NbTaCSi in Pmm2 | DFT-LDA | density of electronic states g(E) within roughly 0.2 eV on either side of the Fermi level: 0.571 states/eV per atom | avg. Fermi velocity v$_{F}$: 2.907 10⁵ m/s
KBiTiO$_{4}$ in P4/nmm | AM05 | V/N: 14.1 Å³ per atom
BaSrHf2O6 in P4/mmm | HSE06@PBE | theoretical direct gap E$_{g}$,dir: 5.543 eV
TaMoSe$_{4}$ in P-6m2 | DFT-LDA | density of electronic states g(E) within roughly 0.2 eV on either side of the Fermi level: 0.433 states/eV per atom
ordered TiTa$_{0.5}$Nb$_{0.5}$N$_{2}$ in P2/m | DFT (PBE) | shortest Nb–neighbor distance in the first coordination shell: 2.209 Å | distance from Nb to its farthest first-shell neighbor: 2.211 Å
Co$_{2}$NiSi$_{6}$ in I4/mmm, -1% biaxial strain in the (100) plane | DFT (PBE) | density of electronic states g(E) within roughly 0.2 eV on either side of the Fermi level: 0.245 states/eV per atom | energy relative to the unstrained structure: 2.814 meV/atom | mean in-plane stress (negative in compression): -3.304 GPa
NaAgTa$_{2}$O$_{6}$ in R3, at 2 GPa | DFT (PBEsol) | length of lattice vector a: 5.474 Å | unit-cell edge length c: 13.64 Å | theoretical density: 8.285 g/cm^3 | average nearest-neighbour interatomic distance: 2.055 Å | average nearest-neighbor distance at the 6-coordinate Ta site: 1.982 Å
2H-copper aluminum oxide in P6$_{3}$/mmc | GW (G₀W₀@PBE) | theoretical direct gap E$_{g}$,dir: 3.472 eV